Task: estimate the HSE06 hybrid DFT result for a Ge atom (bonded to 2 Si at 2.42 to 2.48 Å and 1 Ge at 2.51 Å; 0.0 Å from the defect's centre; 0.9 Å into the Si0.25Ge0.75 from the interface) at a Ge dangling bond (backed by two Si and one Ge) (charge -1; 0.9 Å into the Si0.25Ge0.75 from the interface) in a stack of SiO2 on relaxed Si0.25Ge0.75(001) (remark: one small model of the interface; the alloy is an ordered stand-in).
Answer: intrinsic-atomic-orbital (IAO) charge of Ge (ground state) -0.23 e